Computed values

r2SCAN+D3(BJ)-ATM predicts that Sr4SbBr5 [C2/m] has a static dielectric constant of 7.2.

vdW-DF2 gives AlInSbBi [Pmm2, no. 25] a lowest optical phonon at the zone centre (negative if imaginary) of 32.89 cm⁻¹.

Experimentally, unstrained LiNbO3 (R3c) has a = 5.148, c = 13.863 Å (single crystal, congruent composition). Experimentally, unstrained LiNbO3 (ilmenite, R3c) has a density of 4.628 g/cm³ (single crystal). DFT (r2SCAN) predicts that trigonal lithium niobate (under biaxial strain of +2% in the (0001) plane) has a lattice constant a of 5.240 Å, a lattice constant c of 13.74 Å, a density of 4.509 g/cm³, a mean distance to the nearest neighbour of 1.929 Å, a shortest distance from Li to its first shell of neighbours of 2.115 Å and a longest distance from Li to its first shell of neighbours of 2.256 Å.

rev-vdW-DF2 gives Li2InGaSe4 [I-4] (+2% uniaxial strain along [001]) a calculated band gap of 1.73 eV.